compound, symmetry, system, functional, remark, result
barium strontium chromium oxide (Ba2SrCr2O8), R3m, "neutral chromium monovacancy (VCr) (site 2 of 2), supercell of 26 atoms", PBEsol+DMFT, -, largest long-lived d-shell local moment in the paramagnetic state 1.628 Bohr magnetons; largest unscreened (instantaneous) d-shell local moment 2.153 Bohr magnetons
MgMn2P2O8F2, P1, "neutral phosphorus monovacancy (VP) (site 2 of 2), supercell of 30 atoms", PBEsol+DMFT, -, largest long-lived d-shell local moment in the paramagnetic state 3.948 Bohr magnetons; largest unscreened (instantaneous) d-shell local moment 4.034 Bohr magnetons
Ti-Nb compound TiNb, Pm-3m, "(110) face, 4.6 Å thick film", PBEsol+DMFT, -, largest long-lived d-shell local moment in the paramagnetic state 0.182 Bohr magnetons; largest unscreened (instantaneous) d-shell local moment 1.814 Bohr magnetons; m*/m_band 1.179
Zr-Cr-Al compound ZrCr2Al4, I4/mmm, "(101) face, 3.9 Å thick film", PBEsol+DMFT, -, largest long-lived d-shell local moment in the paramagnetic state 0.358 Bohr magnetons; largest unscreened (instantaneous) d-shell local moment 2.015 Bohr magnetons; m*/m_band 1.258
hafnium zirconium niobium sulfide (Hf2ZrNbS8), P3m1, "arsenic-for-sulfur substitution (AsS) (site 1 of 8), 1 of 24 replaced", PBEsol+DMFT, -, largest long-lived d-shell local moment in the paramagnetic state 0.283 Bohr magnetons; largest unscreened (instantaneous) d-shell local moment 1.693 Bohr magnetons
delta-Ni2Al3, P-3m1, -, PBEsol+DMFT, -, largest long-lived d-shell local moment in the paramagnetic state 0.020 Bohr magnetons; largest unscreened (instantaneous) d-shell local moment 0.939 Bohr magnetons; m*/m_band 1.101
corundum-type indium(III) sulfide, -, "cobalt-for-indium substitution (CoIn), 1 of 12 replaced", PBEsol+DMFT, -, largest long-lived d-shell local moment in the paramagnetic state 0.014 Bohr magnetons; largest unscreened (instantaneous) d-shell local moment 1.264 Bohr magnetons
Nb2FeB2, P4/mbm, "Ru substituting for Fe, 1 in 6", PBEsol+DMFT, -, largest long-lived d-shell local moment in the paramagnetic state 1.593 Bohr magnetons; largest unscreened (instantaneous) d-shell local moment 2.170 Bohr magnetons
chromium titanium niobium nitride (Cr2Ti3NbN6), P3m1, "bismuth-for-niobium substitution (BiNb), 1 of 4 replaced", PBEsol+DMFT, -, largest long-lived d-shell local moment in the paramagnetic state 2.660 Bohr magnetons; largest unscreened (instantaneous) d-shell local moment 2.922 Bohr magnetons
CaCu2SiS4, I-42m, "palladium-for-copper substitution (PdCu), 1 of 8 replaced", PBEsol+DMFT, -, largest long-lived d-shell local moment in the paramagnetic state 0.028 Bohr magnetons; largest unscreened (instantaneous) d-shell local moment 0.418 Bohr magnetons
AgP2VS6, P2/c, "two-dimensional crystal, layer count 2", PBEsol+DMFT, not the ground state, largest long-lived d-shell local moment in the paramagnetic state 2.017 Bohr magnetons; largest unscreened (instantaneous) d-shell local moment 2.470 Bohr magnetons
Fe2AlB2, Cmmm, "Zn substituting for Al, 10% Zn", PBEsol+DMFT, -, largest long-lived d-shell local moment in the paramagnetic state 0.682 Bohr magnetons; largest unscreened (instantaneous) d-shell local moment 1.772 Bohr magnetons
iron (Fe), Fm-3m, -, PBEsol+DMFT, -, largest long-lived d-shell local moment in the paramagnetic state 0.595 Bohr magnetons; largest unscreened (instantaneous) d-shell local moment 1.908 Bohr magnetons; m*/m_band 1.873
vanadium platinum selenide (VPt2Se6), P-31m, "indium-for-platinum substitution (In_Pt), 25% In doping", PBEsol+DMFT, -, largest long-lived d-shell local moment in the paramagnetic state 1.699 Bohr magnetons; largest unscreened (instantaneous) d-shell local moment 2.297 Bohr magnetons
Sc-Hf-Co compound ScHfCo4, F-43m, -, PBEsol+DMFT, -, largest long-lived d-shell local moment in the paramagnetic state 0.243 Bohr magnetons; largest unscreened (instantaneous) d-shell local moment 1.466 Bohr magnetons
scandium indium manganese selenide (ScInMnSe3), Cmcm, -, PBEsol+DMFT, not the ground state, largest long-lived d-shell local moment in the paramagnetic state 4.098 Bohr magnetons; largest unscreened (instantaneous) d-shell local moment 4.179 Bohr magnetons